Formula  System  Method  Remark  Result
a-InGaO (In:Ga = 2:1)  O atom (bonded to 2 In and 1 Ga; to 3 In and 1 Ga without the defect; 3.06 Å from the defect) at an O vacancy with one H 2.6 Å away (charge -1; as H on metal; the missing O was bonded to 2 In and 1 Ga; the metals nearest to the vacant site are In at 1.4 Å, In at 1.9 Å, Ga at 2.2 Å, In at 3.4 Å and In at 3.4 Å)  LAK on r²SCAN geometries  such values missed their lab check; a learned potential made the glass; metals trap two of the electrons, and in HSE06 such forms are almost never as stable as charge +1; the sign means little, as η is near 1  quadrupole coupling C_Q of ¹⁷O 4.40 MHz
amorphous In-Zn oxide (In:Zn = 1:2)  O atom (bonded to 1 In and 3 Zn; 2.72 Å from the defect) at an O vacancy holding two H (charge 0; as two H on metals; the missing O was bonded to 1 In and 3 Zn; nearest metals Zn at 1.9 Å, Zn at 2.0 Å, In at 2.1 Å, Zn at 2.7 Å and Zn at 2.9 Å)  r2SCAN  such values missed their lab check; a learned potential made the glass  quadrupole coupling C_Q of ¹⁷O -3.16 MHz; field-gradient asymmetry η 0.59
amorphous In-Ga-Zn oxide (In:Ga:Zn = 2:3:1)  O atom (bonded to 3 Ga; 3.62 Å from the defect) at an O vacancy holding one H (charge +1; as H on metal; the missing O was bonded to 1 In, 1 Ga and 1 Zn; nearest metals In at 1.7 Å, Zn at 2.1 Å, Ga at 2.4 Å, In at 3.2 Å and In at 3.4 Å)  r2SCAN  such values missed their lab check; a learned potential made the glass; includes a lasting rearrangement of the glass  quadrupole coupling C_Q of ¹⁷O 6.02 MHz; field-gradient asymmetry η 0.05
a-InGaO (In:Ga = 1:2)  O atom (bonded to 1 In and 2 Ga at 1.85 to 2.21 Å), defect-free, melt-quenched sample 6  r2SCAN  such values missed their lab check; a learned potential made the glass  quadrupole coupling C_Q of ¹⁷O 5.15 MHz; field-gradient asymmetry η 0.46
a-In–Ga–Zn–O with cation ratio In:Ga:Zn = 5:1:6  O atom (bonded to 1 In and 3 Zn; to 2 In and 2 Zn without the defect; 3.14 Å from the defect) at an O vacancy with one H 2.5 Å away (charge -1; as H on metal; the missing O was bonded to 2 In and 2 Zn; the metals nearest to the vacant site are In at 1.6 Å, In at 1.9 Å, In at 2.5 Å, Zn at 2.5 Å and Zn at 2.8 Å)  HSE06 on r²SCAN geometries  such values missed their lab check; a learned potential made the glass; it may ionize in a larger cell; metals trap two of the electrons, and in HSE06 such forms are almost never as stable as charge +1; includes a lasting rearrangement of the glass  quadrupole coupling C_Q of ¹⁷O -1.81 MHz
a-GaZnO (Ga:Zn = 5:1)  O atom (bonded to 3 Ga at 1.79 to 1.99 Å), defect-free, melt-quenched sample 7  HSE06 on r²SCAN geometries  such values missed their lab check; a learned potential made the glass  quadrupole coupling C_Q of ¹⁷O 5.16 MHz
a-GaZnO (Ga:Zn = 1:2)  O atom (bonded to 2 Ga and 1 Zn; 3.97 Å from the defect) at an O vacancy (charge 0; the missing O was bonded to 1 Ga and 2 Zn; nearest metals Ga at 1.5 Å, Zn at 1.5 Å, Zn at 2.1 Å, Ga at 3.2 Å and Zn at 3.4 Å)  HSE06 on r²SCAN geometries  such values missed their lab check; a learned potential made the glass  quadrupole coupling C_Q of ¹⁷O 5.19 MHz
a-InZnO (In:Zn = 5:1)  O atom (bonded to 4 In; 3.57 Å from the defect) at interstitial H (charge -1; as a hydroxyl; nearest metals In at 2.4 Å, Zn at 2.5 Å, In at 2.7 Å, In at 2.9 Å and In at 2.9 Å)  HSE06 on r²SCAN geometries  such values missed their lab check; a learned potential made the glass; it may ionize in a larger cell; metals trap two of the electrons, and in HSE06 such forms are almost never as stable as charge +1  quadrupole coupling C_Q of ¹⁷O -2.25 MHz